DFT results

Within PET-OMat-S (machine-learned potential), BeAg2SnS4 [I-4] is found to have a bulk modulus K of 60 GPa.